Simulation summary

[PBEsol on HSE06 geometries] hafnium(IV) oxide (HfO2) in No. 29, La_Hf-Ta_Hf associate, charge -3, spin 1/2, about C1 symmetry, nucleus: Hf with 7 O at 2.07 to 2.50 Å, 3.05 Å from the atom with the most spin (remark: hardly checked against measurements for such a metal; the electron may be partly the host's own; the isotropic part lacks core polarization): ¹⁷⁷Hf Fermi contact hyperfine interaction = 36.8 MHz, axial part (A∥ − A_iso)/2 of the ¹⁷⁷Hf hyperfine tensor = 4.83 MHz